Calculated properties

At the AM05 level, trigonal Al4NP2Sb in P3m1 (remark: doubtful: it includes the strain energy of another functional's geometry) shows a formation energy per atom of -0.31 eV per atom.
According to vdW-DF-cx, tetragonal TiInAgCu2Se4 in P-42m (remark: doubtful: it includes the strain energy of another functional's geometry) has a formation energy per atom of -0.36 eV per atom.
According to PBEsol, monoclinic WMnPb2O6 in C2/m has a formation energy per atom of -1.68 eV per atom.
At the r²SCAN level, hexagonal TiPbTeO6 in P-6c2 shows a formation energy per atom of -1.99 eV per atom.
According to LDA, CsSrSb in P63/mmc has a formation energy per atom of -0.91 eV per atom.
According to PET-OMat-S (machine-learned potential), rhombohedral Mg7S5Se2 in R-3m has a formation energy per atom of -1.37 eV per atom.
At the TPSS level, tetragonal AlAg2BO4 in I-4 (remark: doubtful: it includes the strain energy of another functional's geometry) shows a formation energy per atom of -1.70 eV per atom.
At the PBEsol level, rhombohedral Hf2Ge2TiO10 in R3m shows a formation energy per atom of -2.46 eV per atom.
At the WC level, tetragonal CuAuSb2O2Se2 in P-4m2 (remark: doubtful: it includes the strain energy of another functional's geometry) shows a formation energy per atom of -0.53 eV per atom.
At the r²SCAN level, hexagonal Pb2Rh3Ba in P6/mmm shows a formation energy per atom of -0.31 eV per atom.
According to vdW-DF-C09, monoclinic HgFeO in C2/m (spins ferromagnetic) (remark: doubtful: it includes the strain energy of another functional's geometry) has a formation energy per atom of -0.53 eV per atom.
According to MACE-MPA-0 (machine-learned potential), tetragonal LiCoLa2C in P4/mmm has a formation energy per atom of -0.14 eV per atom.
At the TM level, cubic Pb2FeHfO6 in Fm-3m (remark: doubtful: it includes the strain energy of another functional's geometry) shows a formation energy per atom of -1.94 eV per atom.
At the SevenNet-0 (machine-learned potential) level, monoclinic CaSF in C2/m shows a formation energy per atom of -2.51 eV per atom.
According to LDA, orthorhombic Fe6CoW in Fmmm (remark: doubtful) has a formation energy per atom of -0.03 eV per atom.
According to r²SCAN, trigonal PtCo2 in P-3m1 (remark: doubtful: it includes the strain energy of another functional's geometry) has a formation energy per atom of 0.00 eV per atom.
At the PET-OMat-S (machine-learned potential) level, Co2Al3Ni3 in Pm shows a formation energy per atom of -0.39 eV per atom.
According to LDA, cubic C6N4 in P-43m (remark: doubtful: it includes the strain energy of another functional's geometry) has a formation energy per atom of 0.06 eV per atom.
At the HSE06 level, monoclinic Rh3PdCa2Ge2P2 in C2 (remark: doubtful: it includes the strain energy of another functional's geometry) shows a formation energy per atom of -1.00 eV per atom.
According to RPA@r2SCAN, Sc2Au in I4/mmm has a formation energy per atom of -0.49 eV per atom.
According to SevenNet-l3i5 (machine-learned potential), orthorhombic Pt4Ir in Immm has a formation energy per atom of 0.01 eV per atom.
According to LDA, rhombohedral Sn2RbCsO3 in R-3m has a formation energy per atom of -1.73 eV per atom.
At the PBEsol level, tetragonal PdMnYGe2 in I-4m2 shows a formation energy per atom of -0.65 eV per atom.
In experiments on TiPbO3 (macedonite, P4mm), the formation enthalpy is -2.4847 eV/atom (298.15 K). At the MACE-MPA-0 (machine-learned potential) level, PX-phase TiPbO3 shows a formation energy per atom of -2.47 eV per atom.